DFT results

With the study of a magnetic slab (r2SCAN), we obtain for MnFeCo4Si2 (manganese iron cobalt silicide) (P4/mmm, No. 123) (face: (0 0 1)) a surface enhancement of the magnetic moment of the most magnetic element of 0.33 Bohr magnetons.
With the study of a magnetic slab (r2SCAN), we obtain for Mn2AsTe (Pna2_1, No. 33) a surface enhancement of the magnetic moment of the most magnetic element of -0.08 Bohr magnetons.
Calculations on LiMnSe2 (lithium manganese selenide) (I-42d, No. 122) with the study of a magnetic slab (r2SCAN) yield a surface enhancement of the magnetic moment of the most magnetic element of 0.18 Bohr magnetons.
Calculations on shandite-type Co3Sn2S2 with the study of a magnetic slab (r2SCAN) yield a surface enhancement of the magnetic moment of the most magnetic element of -0.42 Bohr magnetons.
Calculations on CuMnS2 (copper manganese sulfide) (C2/m, No. 12) with the study of a magnetic slab (r2SCAN) yield a surface enhancement of the magnetic moment of the most magnetic element of -0.20 Bohr magnetons.